Computed values

Calculations on an ordered alloy with magnesium at a site fraction x = 1/16 on the silicon sublattice of elemental silicon in Fd-3m (F-43m Si₁₅Mg cell, zero net charge, [111] tensile loading, transverse and shear stresses relaxed) with GGA-PBEsol (remark: not checked against measurements; the structure may change to another form before the highest stress; earlier instabilities weren't tested) yield an ideal tensile strength (first maximum of the true stress) of 14.5 GPa, an ε_eng at peak tensile stress of 17.2 % and a relative change in ideal tensile strength (ITS) compared with the undoped material of -28.2 %.

With r²SCAN, we obtain for cobalt monoaluminide in Pm-3m (under [111] uniaxial tensile stress) (remark: this method missed its lab check; run without spin, though a magnetic state lies lower at the highest stress) an ideal tensile strength (first maximum of the true stress) of 33.5 GPa and an ideal strength to Young's modulus ratio of 0.086.

With RPBE, we obtain for boron nitride in F-43m (under [110] uniaxial tensile stress) (remark: the same calculation in r2SCAN missed its lab check; in r2SCAN an instability sets in before the peak) an ideal tensile strength (first maximum of the true stress) of 80.1 GPa.

Calculations on germanium in Fd-3m (constant hydrostatic P = −2 GPa, tension ∥ [111], other σij relaxed, σ and ε referenced to the state under P alone) with RPBE (remark: not checked against measurements) yield an ideal tensile strength (first maximum of the true stress) of 8.60 GPa and an ε_eng at peak tensile stress of 15 %.

With HSE06 on r2SCAN geometries, we obtain for an ordered alloy with boron at a site fraction x = 1/4 on the aluminum sublattice of aluminium nitride in P6₃mc (hexagonal wurtzite, P3m1-symmetric Al₃BN₄ cell with no net charge, containing pure B (0001) atomic layers, stretched along [0001], free of lateral and shear stress) (remark: not checked against measurements; earlier instabilities weren't tested) an ideal tensile strength estimated at the r2SCAN peak strain of 52.1 GPa.

With RPBE, we obtain for titanium(III) nitride in Fm-3m (under [111] uniaxial tensile stress) (remark: the same calculation in r2SCAN missed its lab check; in r2SCAN an instability sets in before the peak) an ideal tensile strength (first maximum of the true stress) of 96.6 GPa.

With RPBE, we obtain for N solute occupying an interstice in the Σ3 (111)/[1-10] symmetric tilt GB of bcc Mo (coverage of 1 N per 0.17 nm² of grain boundary, strained in tension perpendicular to the boundary at 0 K without Poisson contraction, 30-site bicrystal supercell with a smallest lateral dimension of 4.5 Å and boundaries separated by 14 Å) (remark: not checked against measurements; usually a few % past an instability) an ideal tensile strength (maximum normal stress) of 30.4 GPa.

With HSE06 on r2SCAN geometries, we obtain for GaN in P63mc (wurtzite structure, under a constant hydrostatic tension of 2 GPa, in tension along [0001], other stresses relaxed, stress and strain counted from the hydrostatic state) (remark: not checked against measurements) an ideal tensile strength estimated at the r2SCAN peak strain of 32.4 GPa.

With GGA-PBEsol, we obtain for elemental ruthenium in P6₃/mmc (constant hydrostatic P = −2 GPa, tension ∥ [2-1-10], other σij relaxed, σ and ε referenced to the state under P alone) (remark: not checked against measurements) an ideal tensile strength (first maximum of the true stress) of 31.4 GPa and an ε_eng at peak tensile stress of 12.5 %.

Calculations on cobalt disilicide in Fm-3m (fluorite phase, relaxed tensile test along [111], constant confining pressure of 8 GPa, σ and ε referenced to the hydrostatically compressed crystal) with RPBE (remark: not checked against measurements; in r2SCAN an instability sets in before the peak) yield an ideal tensile strength (first maximum of the true stress) of 35.8 GPa and an ε_eng at peak tensile stress of 30 %.

With r²SCAN, we obtain for GaAs in F-43m (in tension along [211], other stresses relaxed) (remark: this method missed its lab check) an ideal tensile strength (first maximum of the true stress) of 13.4 GPa and an ideal strength to Young's modulus ratio of 0.111.

With RPBE, we obtain for interstitial O at the Σ7 (321)[-111] symmetric tilt grain boundary in bcc W (coverage of 1 O per 0.38 nm² of grain boundary, strained in tension perpendicular to the boundary at 0 K without Poisson contraction, 60-site bicrystal supercell with a smallest lateral dimension of 5.5 Å and boundaries separated by 13 Å) (remark: not checked against measurements; usually a few % past an instability) an ideal tensile strength (maximum normal stress) of 24.4 GPa.

With RPBE, we obtain for Ir in Fm-3m (under a constant hydrostatic pressure of 8 GPa, in tension along [100], other stresses relaxed, stress and strain counted from the hydrostatic state) (remark: not checked against measurements; in r2SCAN an instability sets in before the peak) an ideal tensile strength (first maximum of the true stress) of 51.1 GPa and an ε_eng at peak tensile stress of 27.5 %.